When Ga2SSeTe in Cm is calculated with r2SCAN, the bulk modulus is 31 GPa.

When InAl$_4$BAs$_6$ in Cm is calculated with PET-MAD-S 1.6 (machine-learned potential), the shear modulus (Hill average) is 42.01 GPa, the Young's modulus (Hill average) is 105.1 GPa, the Poisson's ratio (Hill average) is 0.251, the Vickers hardness (empirical estimate) is 6.344 GPa, the longitudinal speed of sound in a polycrystal is 5.440 km/s and the transverse speed of sound in a polycrystal is 3.138 km/s.

We ran MACE-MPA-0 (machine-learned potential) on Y$_3$CoAg$_2$ in P4/mmm (remark: without LO-TO splitting) and found that its highest zone-center phonon is 160 cm-1.

We ran LDA on BaAgZn$_6$ in P4/mmm and found that its density of states within about 0.2 eV of the Fermi level is 0.497 states/eV per atom.